| crystal | space group | system | method | remark | result |
|---|---|---|---|---|---|
| CuIr2(101) surface | I4/mcm, #140 | t_film = 8.8 Å | PW91 | - | DOS near EF (about ±0.2 eV) 1.096 states/eV per atom |
| Zr2N | P42/mnm | (001) surface, 4.9 Å film | PBE | doubtful: it includes the strain energy of another functional's geometry | γ_surf 2.1 J m⁻² |
| Al2Ba | Fd-3m, #227 | neutral C interstitial, 24-site supercell, μ_Al at the Al-rich limit | PET-OMAD-S (machine-learned potential) | - | ΔEf 1.1 eV |
| Al2Ga2SiO8 | C2/m, #12 | - | PBEsol | - | shortest interatomic contact 1.732 angstrom |
| TiHfGeSi3(100) surface | C2, #5 | t_film = 4.3 Å | r2SCAN | - | DOS near EF (about ±0.2 eV) 0.529 states/eV per atom |
| In3AlCdMgS8 | R3m, #160 | - | PBE | - | ΔE_mix vs. F-43m MgCdIn4S8 and F-43m MgCdAl4S8 13.17 meV atom⁻¹ |
| ZnHg4Se5(11-20) surface | R3m, #160 | t_film = 4.4 Å | PBE | - | E_vac − E_VBM 5.5 eV |
| 1T-SnSe2 | P-3m1 | sheet, 4 layers | LDA | - | average electron effective mass 0.34 m_e |
| Ti3ZrO8 | Cmmm, #65 | - | MACE-MPA-0 (machine-learned potential) | - | heat of formation -3.2 eV/atom |
| Sn3SSe5 | Cm, #8 | - | r2SCAN+D3(BJ) | - | hole effective mass mh* harmonically averaged over directions 0.442 m_e |
| WNbSi4 | C2/m, #12 | - | PBEsol | - | DOS near EF (about ±0.2 eV) 0.265 states/eV per atom |
| InScN2(11-20) surface | P3m1, #156 | t_film = 3.6 Å | PBEsol | - | E_vac − E_VBM 4.5 eV |
| SnGeTi2O8 | P3, #143 | - | LDA+U | - | average electron effective mass 1.57 m_e |
| Pt2GeSi(010) surface | P21/m, #11 | t_film = 3.6 Å | SevenNet-l3i5 (machine-learned potential) | - | γ_surf 0.8 J m⁻² |
| InSb | - | (010) film, about 9 Å thick | LDA | - | electron work function 4.6 eV |
| L12 Au3Ag | - | - | LDA | doubtful: it includes the strain energy of another functional's geometry | mixing enthalpy (reference states: Au and Ag, both in space group Fm-3m) -50.13 meV atom⁻¹ |